Calculated properties

crystal; symmetry; system; functional; remark; result
the reaction RhCl3* → RhCl2* + Cl* on Rh(111) precovered with 9.9 CO per nm²; -; 1.01 nm² cell; optB88-vdW//rev-vdW-DF2; the same calculation in rev-vdW-DF2 missed its lab check on clean surfaces' barriers; "activation energy from the adsorbed reactant 0.38 eV; apparent activation barrier, referenced to the gas-phase reactant -1.32 eV"
reaction Co(CH2CHCH2)(CO)3(g) + 2 SiH3N(CH3)2(g) → CoSi2(s) + 5/2 C2H2(g) + 2 HCN(g) + 3 CO(g) + 8 H2(g); -; -; ωB97M-V with measured sublimation enthalpies and rev-vdW-DF2's formation energy of the solid; this method missed its lab check; 298 K reaction enthalpy 8.02 eV
gaseous CoF3; -; name: cobalt trifluoride; G0W0@ωB97X-D3(BJ)//ωB97X-D3(BJ); not checked against measurements; "EB of occupied level 1 (numbered from the HOMO, degenerate levels grouped) 13.8 eV; EB of occupied level 2 (numbered from the HOMO, degenerate levels grouped) 14.1 eV; EB of occupied level 3 (numbered from the HOMO, degenerate levels grouped) 14.6 eV; EB of occupied level 4 (numbered from the HOMO, degenerate levels grouped) 15.1 eV; EB of occupied level 5 (numbered from the HOMO, degenerate levels grouped) 15.1 eV; EB of occupied level 6 (numbered from the HOMO, degenerate levels grouped) 15.4 eV"
Si on C's site near the interface of nitrided SiO2 on the polar faces of 4H-SiC; -; 0.7 Å into the 4H-SiC from interface 1, the Si face, (0001), of 4H-SiC against nitrided SiO2, at a site bonded to 4 Si; TASK; "one site in one model; includes a wider rearrangement of the stack; the same calculation in HSE06 missed its lab check"; effective correlation energy U_eff at charge state +1 1.57 eV
rock salt AlN with Mg on 4.17% of the cation sites and Ge on 4.17% of the cation sites; -; stress-free, one quasi-random Al44Mg2Ge2N48 cell; r2SCAN+rVV10; -; "effective coordination number (ECN) of Al 6.0; mean bond length of aluminum atoms 2.021 Å; effective coordination number (ECN) of Ge 6.0; mean bond length of germanium atoms 2.006 Å; effective coordination number (ECN) of Mg 6.0; mean bond length of magnesium atoms 2.106 Å"
Nb; Im-3m; calcium diffusing by the vacancy mechanism, substitutional on the Nb site, paired with V_Nb; PBEsol on r2SCAN geometries; not checked against measurements; "migration energy for three-dimensional diffusion 0.96 eV; highest transition-state energy among the impurity hops, referenced to the ground-state impurity–vacancy complex 0.04 eV; solute–vacancy binding enthalpy at 0 K (positive when the pair is bound) 1.02 eV"
atomic N on the Si-terminated NbSi2(10-12) surface; -; 1.0 N atoms/nm², most stable site; BEEF-vdW on rescaled rev-vdW-DF2 geometries; the same calculation in rev-vdW-DF2 missed its lab check on pure metals; adsorption energy for NH3(g) + * → N* + 3/2 H2(g) (negative if exothermic) -0.28 eV
Mo3Al; Pm-3n; Ca migration by the vacancy mechanism, on Mo's site, paired with a vacancy of Mo; optB86b-vdW on r2SCAN geometries; not checked against measurements; solute–vacancy binding enthalpy at 0 K (positive when the pair is bound) 1.69 eV
densified amorphous SiO2; -; reaction Si-O + H2 → Si-H + H-O of one molecule with one Si-O bond, at one 1.63 Å bond picked as typical, with the attacked Si bonded to 4 O, and the leaving O to 2 Si at an angle of 131° to the bond, with the molecule beside it, before it reacts; r2SCAN+rVV10; the glass is a bond-switching model; "internuclear distance r between the attacked silicon and the leaving oxygen 1.63 Å; distance between the attacked Si and the attacking H of the molecule 5.01 Å; H(attacking)–H(transferred) distance 0.74 Å; distance between the leaving-group oxygen and the transferring hydrogen 5.50 Å"
luzonite-type Ga0.75Al0.25As; -; substitutional nickel impurity at the aluminum site (Ni_Al), ordered structure, atoms exchanged with the bulk elements; rev-vdW-DF2 with HSE06 band edges; not checked against measurements; "formation energy with the Fermi level at midgap 1.87 eV; thermodynamically stable charge state at EF = E_VBM + Eg/2 -1 e"
reaction Al(C2H5)2(dmap)* → Al(C2H5)(dmap)* + C2H5* on Al/Cu-terminated η2-CuAl(001) (axes b < c < a); -; dmap: 1-dimethylamino-2-propoxide; harmonic transition-state theory on r2SCAN+rVV10//rev-vdW-DF2; "the same calculation in rev-vdW-DF2 missed its lab check on barriers; the barrier may be too low, as DFT didn't follow the whole path; the barrier may be far too high, as the path may not begin at the reactant's lowest pose"; "log10(kf/s⁻¹) at 200 °C 6.7; log10(kf/s⁻¹) at 300 °C 7.9; log10(kf/s⁻¹) at 400 °C 8.7; log10(k_rev/s⁻¹) at 300 °C, per site at unit coverages 6.4; log10 of the reactive sticking probability at 300 °C 0.0"
rhombohedral InSe; -; arsenic interstitial (As_i), under the most favourable growth conditions for the dopant, Δμ_As = -0.14 eV relative to the elemental phase; r2SCAN+rVV10 with HSE06 band edges; "a lower state may be missing; an unsure finite-size correction; not checked against measurements"; formation energy at the VBM for charge state +3 2.39 eV
a-InGaZnO (In:Ga:Zn = 5:1:6); -; "In atom (bonded to 5 O; 2.82 Å from the defect) at an O vacancy holding one H (charge +1; as H on metal; the missing O was bonded to 3 In and 1 Ga; nearest metals Ga at 1.7 Å, In at 2.4 Å, In at 2.4 Å, In at 2.8 Å and Zn at 3.5 Å)"; DFT (r2SCAN); "not checked against measurements; a learned potential made the glass; without the cell's charged background, about 0.2 eV higher per unit of positive charge; with the core hole its sign may differ"; "In 1s XPS binding energy shift (initial-state approximation) referenced to the mean of all In sites in the defect-free film -0.04 eV; In 1s BE shift (initial state only, same atom, defective minus pristine) 0.18 eV"
individual W adatom on Cu(111) in the presence of 0.25 ML of coadsorbed I; -; -; r2SCAN+rVV10; "the adatom is metastable, as it's lower once it enters or rearranges the surface; functionals disagree on its spin; the added element's arrangement is assumed"; "shortest interatomic distance to Cu at the equilibrium adsorption site (lowest in energy) 2.62 Å; adsorption height at the most stable site, measured from the clean surface's topmost atom -0.13 Å; net atomic charge from Bader analysis at the most stable site 0.87 e; size of the adatom's Hirshfeld spin moment at its lowest-energy binding site 2.17 μB"
Zn2SnO4 (P4122) with Ta on 6.25% of the Zn sites (1.5×10²¹ cm⁻³); -; periodic array of neutral dopants, site beside 6 O, at the undoped r2SCAN lattice, site symmetry 1, no spin-orbit coupling; TASK on r2SCAN geometries; "not checked against measurements; its carriers are neither clearly free nor bound"; "calculated centre of gravity of the lowest majority-spin impurity band in the gap above the valence-band edge 0.12 eV; calculated onset of the lowest majority-spin impurity band in the gap relative to E_VBM 0.02 eV; calculated upper edge of the lowest impurity band for majority spin in the forbidden gap relative to the valence-band top 0.23 eV; filling of the lowest majority-spin dopant-induced band inside the gap 100 %; Ta-projected weight of the lowest spin-majority gap impurity band 1 %; Ta-neighbor fraction of the lowest majority-spin IB in the gap 7 %"
H2O/Ru(10-15) precovered with dmpd at a density of 1.2 nm⁻²; -; 1.69 nm² cell, dmpd: 2,4-dimethylpentadienyl; r2SCAN+rVV10//rev-vdW-DF2; the same calculation in rev-vdW-DF2 missed its lab check on clean surfaces; E_ads (negative if bound) -0.97 eV
hydroxylated monoclinic ZrO2(001) surface bearing 7.5 bridging OH/nm², after 1.9 OH/nm² were substituted by Br; -; reaction OH(surface) + HBr(g) → Br(surface) + H2O(g), 1.07 nm² supercell; RPA@PBEsol//r2SCAN+rVV10; not checked against measurements; coverage-averaged reaction energy, 0 → this coverage 0.00 eV
interstitial H near the interface of amorphous Al2O3 on amorphous SiO2; -; 4.7 Å into the amorphous SiO2 from interface 1, bonded to 1 O at charge +1, bonded to 1 Si at charge -1; DFT (r2SCAN); "one site in one model; a metastable level in HSE06; includes a wider rearrangement of the stack; the H stays a proton, with its electrons on the stack's own atoms; not converged with the cell's size; the same calculation in HSE06 missed its lab check"; Fermi level above the amorphous Al2O3 VBM at which charge states +1 and 0 have equal formation energy 3.69 eV
GaSb; F-43m; hydrostatic tensile loading; RPBE; -; "σ_hyd (tensile, mean linear strain 0.8%) 0.89 GPa; σ_hyd (tensile, mean linear strain 2%) 2.06 GPa; σ_hyd (tensile, mean linear strain 4%) 3.53 GPa; σ_hyd (tensile, mean linear strain 6%) 4.55 GPa; σ_hyd (tensile, mean linear strain 8%) 5.24 GPa; σ_hyd (tensile, mean linear strain 10%) 5.67 GPa"
θ-Al2O3; C2/m; N on O's site next to N on O's site, charge +1, spin 1/2, on the O site with 3 Al at a mean 1.79 Å and the O site with 3 Al at a mean 1.79 Å, about C2h symmetry, nucleus: O with 3 Al at 1.75 to 1.89 Å, 2.98 Å from the atom with the most spin, mean of 4 alike; hybrid DFT (HSE06); this charge is never the stable one; "¹⁷O isotropic hyperfine coupling constant -3.85 MHz; axial component of the ¹⁷O hyperfine tensor, (A∥ − A_iso)/2 -2.01 MHz; ¹⁷O NQCC 4.33 MHz; η 0.25; net spin within the atom's Voronoi cell 0.010 electrons; spin-up minus spin-down s occupation in the atom's PAW sphere 0.001 electrons"
Si-terminated HfSi(210) (lattice constants b < c < a) with adsorbed SiCl2F2; -; -; RPBE//rev-vdW-DF2; the same calculation in rev-vdW-DF2 missed its lab check; "E_ads (negative if bound) 0.16 eV; formation energy (gas-phase reference states: HF, SiH4, HCl, H2) -3.53 eV"
F-terminated Si0.5Ge0.5(100)-(2×1) with one F per dimer atom; -; etch step (*GeF)(*Si)2SiF + HF(g) → (*Si)2SiF2 + *GeHF (HF breaking the Si-Ge dimer bond), Si site, nearest neighbors before the step: F 1.60 Å, Si 2.35 Å, Si 2.36 Å, Ge 2.47 Å, bond broken: 2.47 Å, cell area: 1.22 nm²; HSE06-D3(BJ)//r2SCAN+rVV10 with a ωB97M-V cluster correction; "r2SCAN+rVV10 missed its lab check on barriers; one random arrangement of the alloy"; barrier height ΔE‡ above the adsorbed pre-reaction complex 1.45 eV
Pca2_1 HfO2:(Al,Y) with 3.12% Al and 3.12% Y on the cation sublattice and 1.56% charge-compensating V_O on the O sublattice; -; stress-free cell, one SQS of composition Hf30AlYO63, uniform +P to -P reversal, polar ↔ spacer layers; DFT (r2SCAN); "not checked against measurements; another path to the same state is lower"; ferroelectric switching barrier 60.0 meV per formula unit
Ge-N bond breaking by aqueous HCl etchant on surface-oxidized Ge nitride (surface cluster model GeF3-NH2); -; extra explicit H2O: 3, etchant: 1 mol/L, preassociated, mechanism: associative; ωB97M-V/SMD//B3LYP-D4; this method missed its lab check; "Gibbs free energy of activation ΔG‡ at 25 °C for the greatest climb from the reactants or any previously reached minimum 85.8 kJ mol⁻¹; log10 k (Eyring, per bond, k in s⁻¹, 25 °C, 1 M preassociated etchant) -2.2"